DFT results

Calculations on the (11-20) facet of ClHNa2 (space group R-3m) (7.4 Å film) with HSE06@PBE yield an ionization potential of 5.6 eV.
Calculations on TiCo6Si2Ge4 (space group P-6m2) with GGA-PBE yield a density of states within about 0.4 eV of the Fermi level of 0.778 states/eV per atom and an energy of mixing from TiCo6Ge6 and TiCo6Si6 in the P6/mmm structure of 1.067 meV/atom.
With r2SCAN meta-GGA, we obtain for Li_Ga in FeGa (space group Pm-3m) (1 in 16) a substitution energy of -0.5 eV.
With PBE+D3(BJ), we obtain for ReS4Se4W3 (space group R3m) a density of 9.005 g/cm³, a mean distance to the nearest neighbour of 2.444 Å, a lattice constant a of 6.370 Å, a lattice constant c of 18.61 Å, a mean distance from W to its 6 nearest neighbours of 2.474 Å and a mean distance from Re to its 6 nearest neighbours of 2.466 Å.
With GGA-PBEsol, we obtain for neutral V_P in Cd2IP (space group P3m1) (36-atom cell) (remark: doubtful: the moment doesn't fit the electron count, so bands are partly filled on this k-mesh) a net spin moment of the cell of 0.746 μB and a largest spin moment on one atom of 0.054 μB.
With PBE+D3, we obtain for N4SiSnZn2 (space group Pc) an electron effective mass of 0.21 m_e.
Calculations on the (010) facet of CdNa (space group Pmmn) (7.8 Å film) with DFT-LDA (remark: doubtful) yield a density of states within about 0.2 eV of the Fermi level of 0.380 states/eV per atom.
With GGA-PBE, we obtain for CoFe2Ni (space group P4/mmm) a density of states within about 0.2 eV of the Fermi level of 1.228 states/eV per atom, a spin polarisation near the Fermi level of -74.97 % and a largest spin moment on one atom of 2.761 μB.
Calculations on the (110) surface of CaBrCl (space group P2/m) (7.1 Å film) with r2SCAN meta-GGA yield a mean distance to the nearest neighbour of 2.713 Å, a distance between the film's outermost nuclei of 5.783 Å and a shortest distance between two atoms of 2.639 Å.
With GGA-PBE, we obtain for N_O (site 3 of 3) in O5Ta2 (space group Cmmm) (1 in 20) a net spin moment of the cell of 1 μB and a largest spin moment on one atom of 0.506 μB.
With PBE+D3(BJ), we obtain for ordered SnSe0.75S1.25 (space group Cm) a volume of 24 Å³/atom.
With GGA-PBEsol, we obtain for Zn_Al in ordered Ga0.5Al0.5N (space group P3m1) (11.1% Zn) a lattice constant a of 3.154 Å, a lattice constant c of 5.106 Å, a mean distance from the doped site to its 4 nearest neighbours of 2.011 Å and a change in volume per atom of 0.703 %.